Within GGA-PBE, MgZn2S2Se (P3m1) ((0001) biaxial strain, ε = +1.5%) is found to have a frequency of the lowest Γ-point optical mode (negative values denote imaginary frequencies) of 55.07 cm⁻¹, an average ε∞ of 5.674 and a polarization-averaged long-wavelength refractive index of 2.382.
Cd5S3Te2 (R3m) was studied in r²SCAN, where its frequency of the lowest Γ-point optical mode (negative values denote imaginary frequencies) equals 20.93 cm⁻¹.
rhombohedral Sb (-1% axial strain in the [11-20] direction) was studied in PET-OMAD-S (machine-learned potential), where its frequency of the lowest Γ-point optical mode (negative values denote imaginary frequencies) equals 92.42 cm⁻¹.
NiAs-type TiAs ((0001) biaxial strain, ε = +0.8%) was studied in PET-MAD-S 1.6 (machine-learned potential), where its frequency of the lowest Γ-point optical mode (negative values denote imaginary frequencies) equals 185.6 cm⁻¹.
LiCd5O3F5 (R3m) was studied in SevenNet-l3i5+D3(BJ) (machine-learned potential), where its frequency of the lowest Γ-point optical mode (negative values denote imaginary frequencies) equals 42.60 cm⁻¹.
Within PET-MAD-S 1.6 (machine-learned potential), InSe (Pnnm) (lattice fixed to that of InS) is found to have a frequency of the lowest Γ-point optical mode (negative values denote imaginary frequencies) of 30.10 cm⁻¹.
V2S5 (Cmmm) was studied in PET-OMat-S (machine-learned potential), where its frequency of the lowest Γ-point optical mode (negative values denote imaginary frequencies) equals -144.8 cm⁻¹.
Within PET-OMAD-S (machine-learned potential), PdAuGe2 (Pmn21) is found to have a frequency of the lowest Γ-point optical mode (negative values denote imaginary frequencies) of 52.15 cm⁻¹.
Within AM05, BaPbPI (Pmm2) is found to have a frequency of the lowest Γ-point optical mode (negative values denote imaginary frequencies) of -32.64 cm⁻¹.
Within LDA, tetragonal Bi2Pd ((001) biaxial strain, ε = +1.2%) is found to have a frequency of the lowest Γ-point optical mode (negative values denote imaginary frequencies) of 46.76 cm⁻¹.
Within PET-OMat-S (machine-learned potential), Pb4SSe2Te (Pmmm) is found to have a frequency of the lowest Γ-point optical mode (negative values denote imaginary frequencies) of -59.36 cm⁻¹.
tetragonal BaCu2S2 (-1% axial strain in the [100] direction) was studied in GGA-PBEsol, where its frequency of the lowest Γ-point optical mode (negative values denote imaginary frequencies) equals 77.24 cm⁻¹.
Within PET-OMat-S (machine-learned potential), MnFe2PtPd8 (Pmm2) is found to have a frequency of the lowest Γ-point optical mode (negative values denote imaginary frequencies) of 68.35 cm⁻¹.
Within LDA, AlGa2P3 (Cc) is found to have a frequency of the lowest Γ-point optical mode (negative values denote imaginary frequencies) of 82.21 cm⁻¹.
Within GGA-PBE, wurtzite CdS (4 GPa) is found to have a frequency of the lowest Γ-point optical mode (negative values denote imaginary frequencies) of 36.75 cm⁻¹.
diamond (C) (-1% axial strain in the [001] direction) was studied in non-SCC DFTB (tight binding), where its frequency of the lowest Γ-point optical mode (negative values denote imaginary frequencies) equals 1379 cm⁻¹.
Within MACE-MPA-0 (machine-learned potential), Ba2BiNbO6 (P4/mmm) is found to have a frequency of the lowest Γ-point optical mode (negative values denote imaginary frequencies) of -256.0 cm⁻¹.
InC (P63/mmc) was studied in GGA-PBEsol, where its frequency of the lowest Γ-point optical mode (negative values denote imaginary frequencies) equals 66.40 cm⁻¹.
FeSb2 (Pnnm) was studied in vdW-DF, where its frequency of the lowest Γ-point optical mode (negative values denote imaginary frequencies) equals 81.24 cm⁻¹.
Within LDA, GaN (P-6m2) (remark: doubtful: it relaxed to a cell whose proportions differ from the given one's by over 8%) is found to have a frequency of the lowest Γ-point optical mode (negative values denote imaginary frequencies) of -224.8 cm⁻¹.
AlBN2 (P3m1) (4 GPa) was studied in LDA, where its frequency of the lowest Γ-point optical mode (negative values denote imaginary frequencies) equals 305.7 cm⁻¹ and its average ε∞ equals 4.825.
Within r²SCAN, Ge3Si (P-6m2) (+1.5% uniaxial strain along [0001]) is found to have a frequency of the lowest Γ-point optical mode (negative values denote imaginary frequencies) of 52.00 cm⁻¹.
Within GGA-PBEsol, ordered Sc0.5In0.5N (P-6m2) (+2.4% axial strain in the [0001] direction) is found to have a frequency of the lowest Γ-point optical mode (negative values denote imaginary frequencies) of -51.10 cm⁻¹.
breithauptite (NiSb) (P63/mmc) (+2% biaxial strain in the (0001) plane, other dimensions held) was studied in GGA-PBEsol, where its frequency of the lowest Γ-point optical mode (negative values denote imaginary frequencies) equals 116.2 cm⁻¹.
Al2NP (R3m) (-0.5% uniaxial strain along [1-100]) was studied in GGA-PBEsol, where its frequency of the lowest Γ-point optical mode (negative values denote imaginary frequencies) equals 147.3 cm⁻¹.
Mg2CdZnO4 (P3m1) was studied in PET-OMat-S (machine-learned potential), where its frequency of the lowest Γ-point optical mode (negative values denote imaginary frequencies) equals 59.79 cm⁻¹.
MgHg4Se2Te3 (I-4m2) was studied in PET-MAD-S 1.6 (machine-learned potential), where its frequency of the lowest Γ-point optical mode (negative values denote imaginary frequencies) equals 17.87 cm⁻¹.
CrNbSe2O10 (P4) was studied in CHGNet 0.3.0 (machine-learned potential), where its frequency of the lowest Γ-point optical mode (negative values denote imaginary frequencies) equals 68.24 cm⁻¹.
TaRu2Al (P4/mmm) was studied in vdW-DF-C09, where its frequency of the lowest Γ-point optical mode (negative values denote imaginary frequencies) equals 139.5 cm⁻¹.
Within r2SCAN+rVV10, PdCd3 (Pm-3m) is found to have a frequency of the lowest Γ-point optical mode (negative values denote imaginary frequencies) of 96.93 cm⁻¹.
RbKSn2O3 (R-3m) ((0001) biaxial strain, ε = -0.5%) was studied in SevenNet-0+D3(BJ) (machine-learned potential), where its frequency of the lowest Γ-point optical mode (negative values denote imaginary frequencies) equals -28.83 cm⁻¹.
HfZrMo4N6 (R3) was studied in PET-OMat-S (machine-learned potential), where its frequency of the lowest Γ-point optical mode (negative values denote imaginary frequencies) equals 130.0 cm⁻¹.